DFT results

When ethanoic acid adsorbed on an uncovered tungsten (110) surface (coverage 0.88 per nm², reacted: split into C2H4O (on W) and O (on W), 1 C-O bond opened) is calculated with rev-vdW-DF2 (remark: the same calculation in r2SCAN+rVV10 missed its lab check; other products may be lower), the reactive adsorption energy from the gas (negative if exothermic) is -2.84 eV.

We ran HSE06 on r²SCAN geometries on an In atom (neighbours O at 2.11, 2.13, 2.15 and 2.21 Å; nearest metal Zn at 2.98 Å; 2.12 Å from the defect) at an O vacancy (charge +1; the missing O was bonded to 3 In; nearest metals In at 1.9 Å, In at 2.1 Å, In at 2.7 Å, Zn at 3.2 Å and In at 3.6 Å) in amorphous InGaZnO_x (In/Ga/Zn molar ratio 3/1/1) (remark: not checked against measurements; a learned potential made the glass; this method's Ga and In couplings were 30 to 70% too small in two measured radicals; the isotropic part lacks core polarization; this form is never the stable one in HSE06) and found that its isotropic part of the ¹¹⁵In hyperfine tensor is 1641 MHz, its ¹¹⁵In hyperfine coupling tensor principal component (smallest in magnitude) is 1561 MHz, its ¹¹⁵In A-tensor principal value (middle by absolute value) is 1563 MHz and its ¹¹⁵In hyperfine interaction along the principal axis of strongest coupling is 1800 MHz.

When C_Al in wurtzite AlN in P6_3mc, hexagonal (charge +1, atom: C with 4 N at 1.57 to 1.59 Å, part of the defect) is calculated with PBEsol ΔSCF on r²SCAN geometries (remark: such values missed their lab check), the C 1s core-level binding energy shift relative to substitutional C on the N site in charge state -1 is 9.01 eV.

We ran r²SCAN on an O atom (bonded to 4 In; 2.60 Å from the defect) at an O vacancy holding two H (charge 0; as two H on metals; the missing O was bonded to 4 In; nearest metals In at 1.8 Å, In at 2.4 Å, In at 2.5 Å, In at 3.1 Å and In at 3.7 Å) in In2O3 in the amorphous phase (remark: such values missed their lab check; a learned potential made the glass) and found that its oxygen-17 quadrupolar coupling C_Q is -2.00 MHz and its η (EFG) is 0.84.

We ran PBE0-D3(BJ)//ωB97X-D3(BJ) on the gas-phase dissociation BMe2(NEtMe) → BMe2 + NEtMe (remark: not checked against measurements) and found that its bond strength (BDE, 0 K) is 5.05 eV.

We ran r²SCAN + harmonic transition-state theory on an additional H atom in a-Cu50Zr50 (over-barrier hopping only, averaged over simulation cells) (remark: this method missed its lab check on diffusion barriers; for H in metallic glasses such barriers are mostly above the measured ones; a learned potential made the glass; may be off by several orders of magnitude) and found that its decadic logarithm of the 25 °C diffusion constant in m²/s is -16.4, its decadic logarithm of the 100 °C diffusion constant in m²/s is -14.4 and its decadic logarithm of the 400 °C diffusion constant in m²/s is -10.8.

When a Cl atom (in Cl4Ta; bonded to Ta, and to Ir of the surface; one of 3 alike) of the adsorbed product of the step TaCl5 → TaCl4* + Cl* on clean (111) surface of iridium (coverage = 0.98/nm2) is calculated with r²SCAN ΔSCF on r²SCAN+rVV10 geometries (remark: its lab check passed, but had no case like this; the product may have lower forms), the binding energy of the Cl 2p3/2 photoemission line (zero at the Fermi level, calibrated using one measured line) is 198.68 eV.

When Pca2₁ ZrO2 ((111) thin film under -1% biaxial strain) is calculated with r²SCAN (remark: not checked against measurements), the calculated energy gap is 4.4 eV.

When an ordered monolayer of the carboxylic acid C9H18O2 (R-COOH → RCOO* + H*, R = octyl, H* on a surface anion) on clean (101) facet of anatase-phase TiO2 (packing density 3.45 molecules/nm², 2 per supercell) is calculated with rev-vdW-DF2 (remark: protons moved, so the layer isn't quite the equation's product), the N_gauche in the tails is 0 per cell, the ⟨N_bonds⟩ (molecule–surface) is 1.5 per molecule and the average distance from the adsorbate's O to the surface Ti atoms it is bonded to is 2.09 angstrom.

We ran optB88-vdW//rev-vdW-DF2 on the CH2CHCCH2O adsorbate on Ru(10-15) (remark: the same calculation in rev-vdW-DF2 missed its lab check) and found that its E_f [CH4(g)/H2O(g)/H2(g) reference] is 2.68 eV.

When Hf adatom on free-standing graphene with a divacancy having 4 edge C atoms substituted by N is calculated with HSE06+rVV10 on r²SCAN+rVV10 geometries (remark: not checked against measurements; leaving the opening costs more), the activation energy for penetration of the sheet from the site where it lands is 1.37 eV.

When Sn_Ge in zinc-blende Ge0.5Si0.5 (single-mode relaxation time approximation, ordered lattice, neutral defects, n_def = 1e20 cm⁻³, T = 300 K) is calculated with HSE06 (partly with r²SCAN force constants) + T-matrix and Boltzmann transport (remark: the same calculation in r2SCAN missed its lab check; the real, disordered material conducts heat much less well), the frequency below which phonons carry 50% of the heat is 1.7 THz and the phonon mean-free-path threshold below which 50% of heat conduction occurs is 890 nm.

When isopropoxodimethylaluminium adsorbed on a full inhibitor layer of (dimethylamino)trimethylsilane (bound by SiMe3(NMe2) + H* → SiC3H9* + C2H7N; 2.7 per nm²), less one molecule per cell, on OH-terminated amorphous Al2O3 (7.2 OH nm⁻²) (supercell area of 1.11 nm²) is calculated with transition-state theory on optB88-vdW//r²SCAN+rVV10 (remark: not checked against measurements; one patch of a glass that a learned potential made; the slab has a lower form; with estimated vibrations), the Arrhenius activation energy of molecular desorption at 250 °C is 2.37 eV, the common logarithm of k_des in s⁻¹ for the molecularly adsorbed species leaving intact at 150 °C is -7.6, the common logarithm of k_des in s⁻¹ for the molecularly adsorbed species leaving intact at 250 °C is -2.2 and the common logarithm of k_des in s⁻¹ for the molecularly adsorbed species leaving intact at 350 °C is 1.4.

We ran optB88-vdW//rev-vdW-DF2 on adsorbed RuF2 + adsorbed H → adsorbed RuF + adsorbed HF on Al-terminated RuAl(100) (remark: the same calculation in rev-vdW-DF2 missed its lab check; only an estimate, as no saddle converged) and found that its activation barrier from reactants adsorbed at infinite separation is 1.73 eV.

When wurtzite-structure GaN containing 16.7 at.% beryllium and 16.7 at.% silicon relative to total cations (fully relaxed Ga32Be8Si8N48 supercell, one special quasi-random structure) is calculated with r²SCAN+rVV10, the mean net Bader charge of Ga is 1.67 e, the mean net Bader charge of Be is 1.73 e, the mean net Bader charge of Si is 3.15 e and the mean net Bader charge of N is -1.92 e.

When ZrO2:Er (Pca2₁, 18.8% cation-site substitution, 4.69% of O sites vacant for charge balance) (fully relaxed Zr26Er6O61 supercell, one special quasi-random structure) is calculated with r²SCAN+rVV10 (remark: the polar phase is strongly distorted; a more distorted form of the stress-free polar phase is lower), the density is 6.527 g cm⁻³ and the effective polar-mode frequency is 257 cm^-1.

When the gas-phase reaction Al(CH3)I2 → Al(CH3)I + I is calculated with CCSD(T)//PBE0-D3(BJ) (remark: not checked against measurements), the molar reaction enthalpy at 298 K is 342.8 kJ mol⁻¹.

When interstitial hydrogen in amorphous indium gallium zinc oxide (In:Ga:Zn = 1:1:2) (structure 6, 162 atoms per cell) is calculated with HISS (remark: a learned potential made the glass; not checked against measurements), the thermodynamic transition level (+1/-1) below E_C (most favorable site per charge state, only hydride configurations at q = -1) is -0.45 eV and the E_CBM − ε(+1/-1), each charge state in its own ground-state site is -0.24 eV.

When SiFI2* → SiI2* + F* on the Si-terminated tetragonal MoSi2(112) surface is calculated with r²SCAN+rVV10//rev-vdW-DF2 (remark: the same calculation in rev-vdW-DF2 missed its lab check; only an estimate, as no saddle converged), the forward barrier E_a,fwd, referenced to the adsorbed reactant is 0.53 eV.

We ran PBE0-D3(BJ) on r²SCAN+rVV10 geometries on the reaction Si-O + NH3 → Si-NH2 + H-O of one molecule with one Si-O bond in organosilicate glass (SiCOH) with one methyl group to three Si (modelled as Si30C10O55H30) (at one 1.63 Å bond picked for a low product, with the attacked Si bonded to 3 O and 1 C, and the leaving O to 2 Si at an angle of 151° to the bond) (remark: barely checked against measurements; the glass is a bond-switching model; probably about 0.2 eV too low, to judge by coupled cluster on molecules) and found that its energy of the transition state with respect to the separated reactants (free molecule and glass) is 1.15 eV and its E_a (from the molecule's lowest state next to the bond) is 1.35 eV.

We ran r²SCAN on an O atom (bonded to 1 In and 3 Zn; 3.63 Å from the defect) at interstitial H (charge -1; as H on metal; nearest metals Zn at 1.6 Å, Zn at 1.9 Å, In at 2.7 Å, Zn at 2.9 Å and Zn at 2.9 Å) in amorphous InZnO_x (In/Zn = 1/3) (remark: such values missed their lab check; a learned potential made the glass; usually not the lowest form at this charge; includes a lasting rearrangement of the glass) and found that its oxygen-17 quadrupolar coupling C_Q is 3.48 MHz and its η (EFG) is 0.33.

We ran HSE06 on r²SCAN geometries on an O atom (bonded to 1 In and 3 Zn; 3.34 Å from the defect) at an O vacancy holding one H (charge +1; as H on metal; the missing O was bonded to 2 Ga and 1 Zn; nearest metals Ga at 1.8 Å, Ga at 1.9 Å, Zn at 2.6 Å, Zn at 3.0 Å and Zn at 3.2 Å) in amorphous InGaZnO4 of low density (5.24 g/cm³) (remark: such values missed their lab check; a learned potential made the glass) and found that its oxygen-17 quadrupolar coupling C_Q is -2.18 MHz.

When Zr_Hf in monoclinic HfO2 (lowest-energy configuration for each charge state) is calculated with HSE (remark: not checked against measurements), the change in defect formation energy at -1.5% volumetric strain under hydrostatic deformation, charge state 0 is 8 meV, the change in defect formation energy at +1.5% volumetric strain under hydrostatic deformation, charge state 0 is -9 meV, the formation energy at -2% (001) biaxial strain relative to the unstrained crystal, q = 0 is 16 meV, the formation energy at +2% (001) biaxial strain relative to the unstrained crystal, q = 0 is -18 meV, the ΔE_f (q = 0) at -1% strain under uniaxial stress along [100] is 2 meV and the ΔE_f (q = 0) at +1% strain under uniaxial stress along [100] is -3 meV.

When wurtzite ZnO alloyed with Mg at 16.7% of the cation sites ((0001) film, biaxial strain ε = -2%, one quasi-random cation arrangement in a Zn40Mg8O48 cell) is calculated with r²SCAN+rVV10, the mean net Bader charge of Zn is 1.28 e, the mean net Bader charge of Mg is 1.73 e and the mean net Bader charge of O is -1.36 e.

When gaseous ClNO2 (name: nitryl chloride) is calculated with r²SCAN-D4//ωB97X-D3(BJ) (remark: not checked against measurements), the IP_vert is 11.80 eV, the adiabatic IP (cation fragments into a weakly bound complex) is 10.98 eV, the vertical first electron affinity is 0.46 eV, the electron affinity (adiabatic, anion much stretched) is 2.59 eV and the anion VDE (highly stretched anion) is 3.70 eV.

When the gas-phase reaction [InMe2(NH2)]2 → 2 InMe2(NH2) is calculated with a collision-limit estimate on ωB97M(2)//PBE0-D3(BJ) (remark: not checked against measurements), the upper-bound log10 k(p→∞) at 200 °C, with k in s⁻¹ is -2.0, the upper-bound log10 k(p→∞) at 300 °C, with k in s⁻¹ is 2.0 and the upper-bound log10 k(p→∞) at 400 °C, with k in s⁻¹ is 4.8.

We ran HSE on N on O's site next to N on O's site in α-quartz SiO2 in P3221 (charge +1, spin 1/2, about C1 symmetry, nucleus: Si with 3 O at 1.58 to 1.61 Å and 1 N at 1.81 Å, 1.81 Å from the atom with the most spin) and found that its net unpaired spin inside the atomic Voronoi polyhedron is 0.005 electrons, its PAW-sphere s spin population of the atom is -0.002 electrons, its p-projected spin magnetization within the atom's PAW sphere is -0.003 electrons and its integrated d spin density inside the atomic PAW sphere is 0.003 electrons.

We ran rev-vdW-DF2 on the reaction TaCl5(g) + 9 SiH3Cl(g) → TaSi2(s) + 7 SiH2Cl2(g) + 13/2 H2(g) (remark: this method missed its lab check, putting depositions too far uphill) and found that its ΔE_rxn (electronic) is -2.16 eV, its free energy of reaction, ΔG_r, at 200 °C and a partial pressure of 1 bar for each gas is -3.90 eV, its free energy of reaction, ΔG_r, at 300 °C and a partial pressure of 1 bar for each gas is -4.23 eV and its free energy of reaction, ΔG_r, at 400 °C and a partial pressure of 1 bar for each gas is -4.57 eV.

When an O atom (bonded to 1 Ti at 1.92 Å and 2 Zr at 2.01 to 2.07 Å; 1.9 Å into the orthorhombic Hf0.5Zr0.5O2 from the electrode's outer plane that the polarization points away from) in a stack of orthorhombic-phase Hf0.5Zr0.5O2 with TiN(111) top and bottom electrodes and 5.6 O atoms added per nm² is calculated with PBEsol ΔSCF on r²SCAN geometries (remark: atoms' shifts narrowly missed their lab check; one small model of the interface; the oxide has a head-to-head domain wall; the oxide's binding energies are probably too high), the oxygen 1s photoelectron binding energy E_b below the Fermi level, calibrated to one experimental reference line is 530.43 eV.

We ran r²SCAN ΔSCF on r²SCAN+rVV10 geometries on a C atom (in C3H9Si; bonded to 3 H and Si; one of 3 alike) of the adsorbed product of the step SiMe3(NMe2) → SiMe3* + NMe2* on bare MgO(100) (coverage 0.71 per nm²) (remark: its lab check passed, but had no case like this; the product may have lower forms) and found that its C 1s binding energy (referenced to the vacuum level of the adsorbate-free surface, calibrated to one measured line) is 288.45 eV.

When the reaction Si (adatom) + Ga (top layer) → Si (top layer) + Ga (adatom) (an adatom's exchange into the top layer) on clean (110) face of GaSb (surface supercell of 1.58 nm²) is calculated with transition-state theory on RPBE//r²SCAN+rVV10 (remark: not checked against measurements), the log10(k/s⁻¹) from an intermediate at 400 °C is 8.3, the log10(k/s⁻¹) from an intermediate at 550 °C is 9.1 and the log10(k/s⁻¹) from an intermediate at 700 °C is 9.7.

We ran PBE0-D3(BJ)//ωB97X-D3(BJ) on the gas-phase dissociative ionization e⁻ + AuMe(NH3) → Au(NH3) + CH3⁺ + 2 e⁻ (remark: not checked against measurements) and found that its thermochemical threshold at 0 K is 13.28 eV.